PW91 run on Ba2SrTi3O9 (Cmmm) (remark: doubtful) finished: hole mass (harmonic mean over directions) = 1.154 m_e
PBE+D3(BJ) run on WSeTe (P63mc), +0.75% biaxial strain in the (0001) plane finished: lattice constant a = 3.413 Å, lattice constant c = 13.20 Å, density = 9.742 g/cm³, mean distance to the nearest neighbour = 2.607 Å, shortest distance from W to its first shell of neighbours = 2.551 Å, longest distance from W to its first shell of neighbours = 2.720 Å
PET-OMat-S (machine-learned potential) run on AISe (R-3m), +2.4% uniaxial strain along [1-100] finished: energy relative to the unstrained cell = 1.479 meV/atom, uniaxial stress, positive in tension = 0.716 GPa
DFT (r2SCAN) run on SnGeHfSiO8 (Imm2) finished: formation energy = -2.45 eV per atom